Al$_{8}$Mo$_{3}$ [C2/m, #12], iron at the molybdenum position (12-fold site), 1 out of 9; r²SCAN; density of states N(E) averaged over approximately E$_{F}$ ± 0.4 eV 0.187 states/eV per atom; spin polarization P close to the Fermi level 7.66 %; cell spin magnetic moment 1.994 Bohr magnetons; largest atomic spin magnetic moment 2.212 Bohr magnetons
Te$_{8}$V$_{9}$ [P1, #1], bismuth at the vanadium position (site 1 of 9), 1 out of 18; r²SCAN+D3(BJ)-ATM (remark: doubtful); density of states N(E) averaged over approximately E$_{F}$ ± 0.4 eV 0.402 states/eV per atom; spin polarization P close to the Fermi level 64.20 %; cell spin magnetic moment 24 Bohr magnetons; largest atomic spin magnetic moment 2.518 Bohr magnetons
Hf$_{2}$Mo$_{3}$N$_{6}$Zr [P$\bar{6}$2m, #189], (10$\bar{1}$0) slab, film thickness 4.4 Å; r²SCAN; density of states N(E) averaged over approximately E$_{F}$ ± 0.2 eV 0.646 states/eV per atom
Al$_{2}$O$_{6}$W [P$\bar{3}$1m, #162], (11$\bar{2}$0) slab, film thickness 4.8 Å; GGA-PBEsol; valence band maximum below the vacuum level 7.51 eV
Ga$_{4}$Sr$_{3}$ [Immm, #71]; r²SCAN; density of states N(E) averaged over approximately E$_{F}$ ± 0.2 eV 0.608 states/eV per atom
Al$_{4}$AsPSb$_{2}$ [P3m1, #156], neutral antimony-site vacancy (site 2 of 2), calculated in a cell of 32 atoms; MVS (remark: doubtful); cell spin magnetic moment 1.038 Bohr magnetons; largest atomic spin magnetic moment 0.083 Bohr magnetons
NiSb$_{2}$Y$_{6}$ [P$\bar{6}$2m, #189], neutral native yttrium interstitial, 27-atom cell, μ$_{i}$ = μ$_{i}$(pure element); r²SCAN (remark: doubtful); formation enthalpy 2.54 eV
Y4Cu3Zn [P4/mmm]; HSE; density of states N(E) averaged over approximately E$_{F}$ ± 0.4 eV 0.542 states/eV per atom
wurtzite InAs [P63mc], Hg substituting for In, 1 in 18; LDA (remark: doubtful: it includes the strain energy of another functional's geometry); energy of substitution 1.09 eV
GeAs2Te4 [R-3m], Cu substituting for Ge, 1 in 4; mBJ; computed largest gap near E$_{F}$ 0.429 eV; computed energy gap between occupied and unoccupied states 0.000 eV
In$_{2}$O$_{5}$Sr$_{2}$, (100)-oriented slab, thickness ≈ 14 Å, indices referred to the ordered cell, Ba substituted for the outermost Sr; GGA-PBEsol; EA 2.10 eV
V5InB2 [Immm]; r²SCAN+D3(BJ); volume per atom 12.6 Å³ per atom
Al$_{3}$TaTi$_{2}$ [Cmmm, #65], neutral titanium-site vacancy, calculated in a cell of 36 atoms; r²SCAN; density of states N(E) averaged over approximately E$_{F}$ ± 0.4 eV 0.661 states/eV per atom
CaGa$_{2}$Ru [R$\bar{3}$m, #166]; PET-MAD-S 1.6 (machine-learned potential); formation energy -0.42 eV per atom
CuSnZr [P$\bar{6}$m2, #187]; PET-MAD-S 1.6 (machine-learned potential); minimum optical phonon frequency ω$_{min}$ at the Γ point (imaginary modes negative) 66.84 cm-1
AuSiY [P$\bar{6}$m2, #187], neutral silicon-site vacancy, calculated in a cell of 36 atoms; HSE12s; density of states N(E) averaged over approximately E$_{F}$ ± 0.4 eV 0.437 states/eV per atom
N$_{7}$Ti$_{4}$Zr$_{3}$ [R$\bar{3}$m, #166], carbon at the nitrogen position (site 4 of 4), 14.3% C doping; WC; density of states N(E) averaged over approximately E$_{F}$ ± 0.4 eV 0.368 states/eV per atom
Nb$_{5}$Ta$_{4}$ [P$\bar{3}$m1, #164], lead at the tantalum position (next to 8 Nb), 1 out of 16; r²SCAN; density of states N(E) averaged over approximately E$_{F}$ ± 0.4 eV 1.204 states/eV per atom
O$_{4}$TiV [I4$_{1}$md, #109], nitrogen at the oxygen position (next to 1 Ti and 2 V), 1 out of 24; GGA-PBEsol; density of states N(E) averaged over approximately E$_{F}$ ± 0.4 eV 0.324 states/eV per atom; spin polarization P close to the Fermi level 73.59 %; cell spin magnetic moment 5 Bohr magnetons; largest atomic spin magnetic moment 0.795 Bohr magnetons
Ag$_{2}$As$_{4}$La$_{4}$OS [Cm, #8]; HSE; formation energy -1.59 eV per atom
wolframite-type MgWO4 [P2/c], Co substituting for W, 12.5% Co; r²SCAN; cell spin magnetic moment 3 Bohr magnetons; largest atomic spin magnetic moment 1.413 Bohr magnetons
Au$_{2}$CaIn [Fm$\bar{3}$m, #225], cadmium at the gold position, 1 out of 16; r²SCAN; energy of substitution 0.59 eV
AgAu$_{3}$Sb$_{4}$Sn$_{4}$ [P$\bar{4}$3m, #215]; AM05; volume per atom 25.4 Å³ per atom
Al$_{4}$Ca$_{3}$Pd$_{4}$ [I$\bar{4}$2m, #121]; HSE; density of states N(E) averaged over approximately E$_{F}$ ± 0.4 eV 0.410 states/eV per atom
TiPt2SSe5 [P3m1], Sb substituting for S, 1 in 4; MS1 (remark: doubtful: it includes the strain energy of another functional's geometry); energy of substitution 0.48 eV
Mg4Sc5Al [P4/mmm]; GGA-PBEsol; density of states N(E) averaged over approximately E$_{F}$ ± 0.2 eV 1.010 states/eV per atom; shear modulus (VRH average) 31.63 GPa; Young's modulus (Voigt–Reuss–Hill average) 79.89 GPa; elastic stiffness c11 73.75 GPa; elastic stiffness c12 46.22 GPa; elastic stiffness c13 49.48 GPa
ZrNi2Si2 [I4/mmm], Zn substituting for Si, 1 in 10; MS-B86bl; density of states N(E) averaged over approximately E$_{F}$ ± 0.4 eV 0.632 states/eV per atom
CO$_{5}$Sc$_{5}$ [C2/m, #12], (100) slab, film thickness 14.2 Å; MACE-MPA-0 (machine-learned potential); surface energy 2.10 J/m²
Nb2WSe2Te4 [P3m1], neutral Se vacancy (site 2 of 2), 36-atom cell, from the pure elements; rVV10; formation enthalpy 3.61 eV
Ca8Bi5S [I-4]; LDA; density of states N(E) averaged over approximately E$_{F}$ ± 0.4 eV 0.389 states/eV per atom
GaPdSc [P$\bar{6}$m2, #187]; r²SCAN; lattice parameter a 4.367 Å; unit cell dimension c 3.154 Å
Pb$_{5}$Se$_{6}$Sn [Amm2, #38]; HSE; computed energy band gap 1.17 eV